DFT results

AlN (aluminum nitride), boron–magnesium defect pair (B_Al–Mg_Al), charge state 0, Cs symmetry / PBEsol at r²SCAN's lattice / length of the shortest B–N bond at the defect center 1.474 Å
GaN (gallium(III) nitride), boron–cadmium defect pair (B_Ga–Cd_Ga), q = -1, point group C1 / HSE06 at r²SCAN's lattice / length of the shortest B–N bond at the defect center 1.577 Å